DFT results

crystal  case  theory  remark  shortest distance from the molecule's C to the surface's Mo [Å]  height of the precursor's Ru above the undisturbed layer's top heavy atom [Å]  net Bader charge of the adsorbed molecule [e]
clean Mo(110)  tricarbonyl(trimethylenemethane)ruthenium adsorbed on a full inhibitor layer of acetic acid (bound by AcOH → C2H3O* + O* + ½ H2; 3.9 per nm²), less one molecule per cell,, slab cell with a surface area of 1.54 nm²  r²SCAN+rVV10  it binds more strongly between the inhibitors  2.31  1.3  -0.66